GGA-PBEsol run on Au5Cu3 [Cmmm], point defect V_Cu× (next to 10 Au and 2 Cu), 32-atom cell finished: density of states within about 0.4 eV of the Fermi energy = 0.281 states/eV per atom
rev-vdW-DF2 run on TaCo2Al [Fm-3m], Cu substituting for Co, 1 in 16 finished: density of states within about 0.4 eV of the Fermi energy = 0.553 states/eV per atom, DOS spin polarization near EF = -0.06 %, total magnetic moment per cell = 13.96 μ_B, largest local spin magnetic moment μ_spin = 1.015 μ_B
HSE run on NbW3 [P42/mmc] finished: density of states within about 0.4 eV of the Fermi energy = 0.527 states/eV per atom
MS-B86bl run on HfPtPd2Te8 [P3m1] finished: density of states within about 0.4 eV of the Fermi energy = 0.408 states/eV per atom